Computed values

gas-phase DI process e⁻ + Cr(C6H6)(CO)3 → 2e⁻ + Cr(CO)3⁺ + C6H6
functional: PBE0-D3(BJ)//ωB97X-D3(BJ)
remark: not checked against measurements
thermochemical threshold at 0 K: 8.85 eV